First-principles data

r2SCAN+rVV10 run on MgGa2As2S4 in P-3m1 finished: net spin moment = 0.00 μ_B/atom
r2SCAN run on 1T-Nb2CS2 finished: net spin moment = 0.00 μ_B/atom
r2SCAN run on TiVReOs in F-43m finished: net spin moment = 0.00 μ_B/atom
r2SCAN run on YTi2O5F in Cm, monoclinic finished: net spin moment = 0.00 μ_B/atom
r2SCAN+rVV10 run on Cs4Ag3AuI8 in P1, triclinic finished: net spin moment = 0.00 μ_B/atom
r2SCAN run on ScTiIr5P2 in P4/mmm, tetragonal finished: net spin moment = 0.00 μ_B/atom
r2SCAN+U run on Gd2NiCoO6 in R-3 (remark: the magnetic order is undecided) finished: net spin moment = 1.70 μ_B/atom
PBEsol run on Ti4N5 in I4/m, tetragonal finished: net spin moment = 0.00 μ_B/atom
r2SCAN+rVV10 run on Cs2CrF6 in I4/mmm, tetragonal (remark: the magnetic order is undecided) finished: net spin moment = 0.22 μ_B/atom
r2SCAN+rVV10 run on Mg2NF in I41/amd finished: net spin moment = 0.00 μ_B/atom
r2SCAN run on Ba2BiRhO6 in Fm-3m, cubic finished: net spin moment = 0.19 μ_B/atom
r2SCAN run on PdAg3 in I4/mmm, tetragonal finished: net spin moment = 0.00 μ_B/atom
r2SCAN run on Th2N2I in I4/mmm, tetragonal finished: net spin moment = 0.20 μ_B/atom
r2SCAN+D4 run on monoclinic ZnMoO4 finished: net spin moment = 0.00 μ_B/atom
r2SCAN run on Li3DySb2 in P-3m1, trigonal (remark: 4f moments left out) finished: net spin moment = 0.00 μ_B/atom
PBEsol run on ThHS in P4/nmm, tetragonal finished: net spin moment = 0.00 μ_B/atom
r2SCAN run on NaAu3S2 in R-3m, rhombohedral finished: net spin moment = 0.00 μ_B/atom
HSE06 run on BaSrHfSnO6 in F-43m, cubic finished: net spin moment = 0.00 μ_B/atom
r2SCAN+rVV10 run on karrooite (MgTi2O5) in Cmcm finished: net spin moment = 0.00 μ_B/atom
r2SCAN+rVV10 run on NaRaF3 in I4/mcm finished: net spin moment = 0.00 μ_B/atom
r2SCAN run on KGaH2 in Cmcm, orthorhombic finished: net spin moment = 0.00 μ_B/atom
r2SCAN run on ordered Zr0.5Ti0.5S2 in P2/m, monoclinic finished: net spin moment = 0.00 μ_B/atom
r2SCAN run on ZrGe2O6 in C2, monoclinic finished: net spin moment = 0.00 μ_B/atom
r2SCAN+rVV10 run on CsGeBr3 in Amm2, orthorhombic finished: net spin moment = 0.00 μ_B/atom
r2SCAN run on Ni4P5S3 in R3, rhombohedral finished: net spin moment = 0.13 μ_B/atom
PBEsol run on ScRh2Pb in Fm-3m, cubic finished: net spin moment = 0.00 μ_B/atom
HSE06 run on rhombohedral NaN3 finished: net spin moment = 0.00 μ_B/atom
r2SCAN run on CaCu2ThS4 in P-3m1, trigonal finished: net spin moment = 0.00 μ_B/atom
PBE run on YbBiSb in Cmcm, orthorhombic finished: net spin moment = 0.00 μ_B/atom
r2SCAN run on RbBaLuF6 in P312, trigonal finished: net spin moment = 0.00 μ_B/atom
r2SCAN run on RbCuSe in P4/nmm finished: net spin moment = 0.00 μ_B/atom
r2SCAN+rVV10 run on Cs3Ge2I2Cl5 in I4/mmm, tetragonal finished: net spin moment = 0.00 μ_B/atom